Y substituting for Zr in Ba3Zr2TaO9 [P-3m1] (1 in 4) was studied in PET-OMat-S (machine-learned potential), where its energy of substitution equals -1.30 eV.
Within PBEsol+DMFT, a Fe₂IrRh₆(001) slab [C2/m] (12.9 Å slab) is found to have a largest persistent d-electron local moment in the paramagnet of 2.795 Bohr magnetons and a largest instantaneous d-shell moment m_inst of 2.982 Bohr magnetons.
TaTiSi [P4/mbm] was studied in DFT-HSE06, where its density of electronic states g(E) within roughly 0.4 eV on either side of the Fermi level equals 0.458 states/eV per atom, its Hill shear modulus equals 139.3 GPa, its polycrystalline Young's modulus (Hill) equals 337.2 GPa, its C11 equals 350.0 GPa, its C12 equals 136.4 GPa and its C13 equals 102.2 GPa.
Within r2SCAN+SOC, CaHfIrGa [F4̄3m] is found to have an average volume per atom of 17.6 Å³/atom.
A neutral O vacancy (site 1 of 4) in HfGe₃O₈ [P2/m] (48-atom host supercell) was studied in DFT-r2SCAN, where its average outward movement of the atoms coordinating the defect site equals 0.020 Å and its maximum host-atom displacement equals 0.243 Å.
Within DFT-r2SCAN, ordered AgGa₀.₅Al₀.₅Te₂ [Fmm2] is found to have an average volume per atom of 30.7 Å³/atom.
Experiment gives SrTiO3 (Pm-3m) a band gap of 3.3 eV (cubic perovskite, indirect, approximate). Within HSE03, cubic strontium titanate is found to have a calculated Eg of 3.02 eV.
Within DFT-PBEsol, a Ga₂AsBi(110) slab [I4̄2d] (19.1 Å slab) is found to have an ionization energy of 4.40 eV.
Within DFT-r2SCAN, neutral interstitial B in SrAuZn₃ [I4mm] (25-atom host supercell) is found to have a maximum host-atom displacement of 0.652 Å.
A substitutional Pb impurity at the Ta site (site 2 of 5) in Ta₁₁Nb [Cmmm] (3.03% Pb doping) was studied in DFT-r2SCAN, where its density of electronic states g(E) within roughly 0.4 eV on either side of the Fermi level equals 1.109 states/eV per atom.
Within vdW-DF-C09, a neutral Hg-on-Zn antisite (site 4 of 5) in HgZn₅S₆ [P3m1] (48 atoms per supercell, pure elements as reference) (remark: doubtful: it includes the strain energy of another functional's geometry) is found to have a formation energy E_f of 1.32 eV.
A substitutional Ti impurity at the Al site (site 1 of 3) in ordered Ga₀.₂₅Al₀.₇₅Sb [Cc] (on 1 of 12 sublattice sites) was studied in DD-RSH-CAM, where its net μ_spin per cell equals 1 Bohr magnetons and its max. atomic spin moment ms equals 0.979 Bohr magnetons.
Within DFT-r2SCAN, a substitutional As impurity at the S site in ordered MgS₀.₂₅Te₀.₇₅ [Pmn2₁] (on 1 of 4 sublattice sites) is found to have a net μ_spin per cell of 1 Bohr magnetons and a max. atomic spin moment ms of 0.397 Bohr magnetons.
Within DFT-HSE06, an AgNiS₂(112̄0) slab [P6₃/mmc] (8.3 Å slab) (remark: doubtful: it includes the strain energy of another functional's geometry) is found to have a surface formation energy of 0.31 J/m^2.
a Nb₇Mn₆(101̄1) slab [R3̄m] (12.6 Å slab) was studied in r2SCAN+rVV10, where its density of electronic states g(E) within roughly 0.2 eV on either side of the Fermi level equals 0.867 states/eV per atom, its spin polarization near EF equals 2.13 % and its max. atomic spin moment ms equals 4.011 Bohr magnetons.
Within DFT-HSE06, ordered Cd₀.₅Hg₀.₅Se [Cm] is found to have an enthalpy of formation of -0.54 eV per atom.